Calculated properties

gas-phase ion-pair formation e⁻ + Rh(acac)(chd) → Rh(chd)⁺ + acac⁻ + e⁻, acac: acetylacetonato, chd: 1,3-cyclohexadiene | PBE0-D3(BJ)//ωB97X-D3(BJ) (remark: not checked against measurements) | reaction threshold energy from thermochemistry at 0 K 7.53 eV
gas-phase dissociative electron attachment e⁻ + Y(EtCp) → Y + EtCp⁻ | B2GP-PLYP-D3(BJ)//ωB97X-D3(BJ) (remark: not checked against measurements; a ground state's spin is unsure; an atom's spin-orbit lowering may be too small) | reaction threshold energy from thermochemistry at 0 K 2.45 eV
gas-phase dissociative ionization e⁻ + NEtMe2 → NMe2⁺ + C2H5 + 2 e⁻, parent molecule: ethyldimethylamine | PBE0-D3(BJ)//ωB97X-D3(BJ) (remark: a ground state's spin is unsure; the ion is taken intact, though it has a lower isomer) | reaction threshold energy from thermochemistry at 0 K 11.79 eV
process e⁻ + ScH2(NH2) → ScH2⁻ + NH2 (DEA, gas phase) | r2SCAN-D4//ωB97X-D3(BJ) (remark: not checked against measurements) | reaction threshold energy from thermochemistry at 0 K 3.42 eV
gas-phase dissociative ionization e⁻ + C6H5Br → C6H4Br⁺ (SMILES Brc1[c]cccc1) + H + 2 e⁻, parent molecule: bromobenzene | CCSD(T)//ωB97X-D3(BJ) | reaction threshold energy from thermochemistry at 0 K 13.42 eV
reaction SiFBrI2(g) + e⁻ → SiFI2(g) + Br⁻(g) | r2SCAN-D4//ωB97X-D3(BJ) (remark: not checked against measurements) | reaction threshold energy from thermochemistry at 0 K 0.38 eV
dissociative electron ionisation of an isolated BH3(PH3) molecule into BH2(PH3)⁺, atomic hydrogen and 2 outgoing electrons | B2GP-PLYP-D3(BJ)//ωB97X-D3(BJ) (remark: not checked against measurements) | reaction threshold energy from thermochemistry at 0 K 10.41 eV
the gas-phase ion-pair formation e⁻ + 1,2,4,5-C6H2F4 → C6HF4⁺ (SMILES Fc1[c]c(F)c(F)cc1F) + H⁻ + e⁻, parent molecule: 1,2,4,5-tetrafluorobenzene | PBE0-D3(BJ)//ωB97X-D3(BJ) (remark: not checked against measurements; a ground state's spin is unsure) | reaction threshold energy from thermochemistry at 0 K 13.57 eV
dissociative electron ionisation of an isolated SiHClBr molecule into SiHCl⁺, atomic bromine and 2 outgoing electrons | PBE0-D3(BJ)//ωB97X-D3(BJ) (remark: not checked against measurements) | reaction threshold energy from thermochemistry at 0 K 11.86 eV
gas-phase dissociative electron attachment e⁻ + Ru(CO)4(thf) → Ru(CO)3(thf)⁻ + CO, thf: tetrahydrofuran | PBE0-D3(BJ)//ωB97X-D3(BJ) (remark: not checked against measurements) | reaction threshold energy from thermochemistry at 0 K 0.38 eV
gas-phase dissociative electron attachment e⁻ + TiCp2Cl → TiCpCl + Cp⁻ | ωB97M-V//ωB97X-D3(BJ) (remark: not checked against measurements) | reaction threshold energy from thermochemistry at 0 K 1.78 eV
gas-phase dissociative ionization e⁻ + AsH2(OSiMe3) → AsH(OSiMe3) + H⁺ + 2 e⁻ | r2SCAN-D4//ωB97X-D3(BJ) (remark: not checked against measurements) | reaction threshold energy from thermochemistry at 0 K 16.44 eV
gas-phase dissociative ionization e⁻ + MgH(OEt) → Mg(OEt) + H⁺ + 2 e⁻ | PBE0-D3(BJ)//ωB97X-D3(BJ) (remark: not checked against measurements) | reaction threshold energy from thermochemistry at 0 K 16.42 eV
the gas-phase dissociative ionization e⁻ + GaH2(OiPr) → GaH2⁺ + OiPr + 2 e⁻ | B2GP-PLYP-D3(BJ)//ωB97X-D3(BJ) (remark: not checked against measurements) | reaction threshold energy from thermochemistry at 0 K 11.13 eV
ionizing electron–RuCl2(CO)4 collision in the gas phase that yields the RuCl2(CO)3 cation, a neutral CO fragment and 2 free electrons | ωB97M-V//ωB97X-D3(BJ) (remark: not checked against measurements) | reaction threshold energy from thermochemistry at 0 K 10.48 eV
gas-phase ion-pair formation e⁻ + MoO2Cl2(py) → MoO2Cl2⁻ + pyridine⁺ + e⁻, py: pyridine | r2SCAN-D4//ωB97X-D3(BJ) (remark: not checked against measurements) | reaction threshold energy from thermochemistry at 0 K 7.20 eV
the gas-phase dissociative ionization e⁻ + CH2FCN → CH2F⁺ + CN + 2 e⁻, parent molecule: fluoroacetonitrile | CCSD(T)//ωB97X-D3(BJ) | reaction threshold energy from thermochemistry at 0 K 13.91 eV
electron-attachment-induced fragmentation of vapor-phase SiHFBr2 into SiHBr2⁻ and neutral F | r2SCAN-D4//ωB97X-D3(BJ) (remark: not checked against measurements) | reaction threshold energy from thermochemistry at 0 K 3.98 eV
gas-phase ion-pair formation e⁻ + ZrCl3(Me-amd) → ZrCl3⁺ + Me-amd⁻ + e⁻, Me-amd: N,N'-dimethylacetamidinato | B2GP-PLYP-D3(BJ)//ωB97X-D3(BJ) (remark: not checked against measurements) | reaction threshold energy from thermochemistry at 0 K 11.06 eV
gas-phase ion-pair formation e⁻ + iPr-fmd → (CH3)2CHNCHNC(CH3)2⁺ + H⁻ + e⁻, parent molecule: the neutral radical of the N,N'-diisopropylformamidinato ligand | r2SCAN-D4//ωB97X-D3(BJ) (remark: not checked against measurements) | reaction threshold energy from thermochemistry at 0 K 8.65 eV
dissociative attachment (e + AgBr → Ag + Br⁻, gas phase) | PBE0-D3(BJ)//ωB97X-D3(BJ) (remark: not checked against measurements) | reaction threshold energy from thermochemistry at 0 K -0.51 eV
dissociative electron ionisation of an isolated SiHClI molecule into SiClI⁺, atomic hydrogen and 2 outgoing electrons | CCSD(T)//ωB97X-D3(BJ) (remark: not checked against measurements) | reaction threshold energy from thermochemistry at 0 K 11.13 eV
the gas-phase dissociative electron attachment e⁻ + Mg(CF3)2 → Mg(CF3)⁻ + CF3 | r2SCAN-D4//ωB97X-D3(BJ) (remark: not checked against measurements) | reaction threshold energy from thermochemistry at 0 K 1.04 eV
the gas-phase dissociative ionization e⁻ + SnH3(NiPr2) → SnH3⁺ + NiPr2 + 2 e⁻ | B2GP-PLYP-D3(BJ)//ωB97X-D3(BJ) (remark: not checked against measurements) | reaction threshold energy from thermochemistry at 0 K 10.13 eV